{"compound": "Cd2HgZnTe4", "space_group": "Amm2", "system": "V substituting for Zn, 1 in 4", "method": "HSE06", "computed largest gap near EF [eV]": 0.845, "computed electronic gap between occupied and empty levels [eV]": 0.845, "net spin magnetization integrated over the cell [μB]": 3, "maximum site-projected spin moment [μB]": 2.718}
{"compound": "BaGaSbF", "space_group": "P4/nmm", "method": "rev-vdW-DF2", "density of states N(E) averaged over approximately EF ± 0.4 eV [states/eV per atom]": 0.180}
{"compound": "BaSrCuO3", "space_group": "C2/c", "method": "LDA", "remark": "doubtful: it includes the strain energy of another functional's geometry", "E_f [eV atom⁻¹]": -2.49}
{"compound": "Mn5FePt2Ni8", "space_group": "P-1", "method": "PBEsol", "volume [Å^3/atom]": 11.7}
{"compound": "Hf5Ga(010) surface", "space_group": "Cmmm", "system": "d_slab = 19.6 Å", "method": "r2SCAN+SOC", "electron work function [eV]": 4.15}
{"compound": "Ca2BiTaO6", "space_group": "R-3", "system": "Sn substituting for Bi, 1 in 4", "method": "HSE06", "computed largest gap near EF [eV]": 1.525, "computed electronic gap between occupied and empty levels [eV]": 0.000}
{"compound": "Pt2CuAl(100) surface", "space_group": "I4/mmm", "system": "d_slab = 4.0 Å", "method": "optB88-vdW", "density of states N(E) averaged over approximately EF ± 0.2 eV [states/eV per atom]": 0.413}
{"compound": "Y3Zn2Ga", "system": "film, in (110) orientation,, around 8 angstroms thick, outermost gallium swapped out for aluminum", "method": "PBEsol", "density of states N(E) averaged over approximately EF ± 0.2 eV [states/eV per atom]": 0.796}
{"compound": "PdCuIn4", "space_group": "P4/mmm", "method": "PET-OMat-S (machine-learned potential)", "elastic stiffness c44 [GPa]": 21.80, "VRH Poisson's ratio": 0.345, "longitudinal wave velocity of the polycrystalline aggregate [km/s]": 3.405, "isotropic aggregate VS [km/s]": 1.655, "ΘD (elastic) [K]": 196.9}
{"compound": "MnRh2Ga", "space_group": "Fm-3m", "system": "Co_Mn defect, site fraction 1/8", "method": "r2SCAN", "substitution energy E_sub [eV]": 0.80}
{"compound": "Mg6YAg4", "space_group": "P-6m2", "system": "Li_Mg defect (13-fold site), site fraction 1/18", "method": "LDA", "density of states N(E) averaged over approximately EF ± 0.4 eV [states/eV per atom]": 0.431}
{"compound": "Sc5C", "space_group": "R-3m", "method": "HSE06", "density of states N(E) averaged over approximately EF ± 0.4 eV [states/eV per atom]": 0.921}
{"compound": "Sc5Sn3", "space_group": "P63/mcm", "system": "Ga substituting for Sn, 1 in 12", "method": "r2SCAN+SOC", "density of states N(E) averaged over approximately EF ± 0.4 eV [states/eV per atom]": 0.653}
{"compound": "BaSr2Ag6", "space_group": "P6/mmm", "method": "PET-OMat-S (machine-learned potential)", "arithmetic mean of the Voigt and Reuss shear moduli [GPa]": 14.11, "Hill Young's modulus EH [GPa]": 36.90, "elastic stiffness c11 [GPa]": 62.92, "elastic stiffness c12 [GPa]": 37.36, "elastic stiffness c13 [GPa]": 20.25, "elastic stiffness c33 [GPa]": 32.59}
{"compound": "Y2ScN3(010) surface", "space_group": "Immm", "system": "d_slab = 7.1 Å", "method": "PBEsol", "surface energy per unit area [J/m²]": 1.16}
{"compound": "ZrGeO4 (zirconium germanate)", "space_group": "I4_1/a", "system": "Zn_Zr defect, site fraction 1/8", "method": "HSE06", "remark": "doubtful: it includes the strain energy of another functional's geometry", "substitution energy E_sub [eV]": 12.75}
{"compound": "Sn3Si6C(010) surface", "space_group": "Imm2", "system": "d_slab = 5.9 Å", "method": "optB86b-vdW", "electron work function [eV]": 4.71}
{"compound": "Sr2OTe(110) surface", "space_group": "Cmcm", "system": "d_slab = 12.2 Å", "method": "MS-B86bl", "ionisation energy [eV]": 4.26}
{"compound": "NaRaIrH6(110) surface", "space_group": "F-43m", "system": "d_slab = 5.6 Å", "method": "PBEsol", "ionisation energy [eV]": 4.44}
{"compound": "ZnVO3", "space_group": "Cmcm", "method": "r2SCAN", "net magnetization [μ_B/atom]": 0.20}
{"compound": "BaS2", "space_group": "C2/c", "system": "(010) surface, 9.4 Å film", "method": "PBEsol", "ionisation energy [eV]": 4.41}
{"compound": "Zr2Pd9Cu", "space_group": "P4/mmm", "system": "Hf_Zr defect, site fraction 1/4", "method": "HSE06", "density of states N(E) averaged over approximately EF ± 0.4 eV [states/eV per atom]": 0.379}
{"compound": "LaYIrGa", "system": "film, in (010) orientation,, approximately 10 Å thick, indexed in the ordered unit cell, with Al on the outermost Ga sites", "method": "HSE06", "electron work function [eV]": 2.92}
{"compound": "Ni2AgIn2", "space_group": "P-3m1", "method": "PET-OMat-S (machine-learned potential)", "arithmetic mean of the Voigt and Reuss shear moduli [GPa]": 29.41, "Hill Young's modulus EH [GPa]": 79.96, "elastic stiffness c11 [GPa]": 133.1, "elastic stiffness c12 [GPa]": 87.97, "elastic stiffness c13 [GPa]": 58.37, "elastic stiffness c33 [GPa]": 177.9}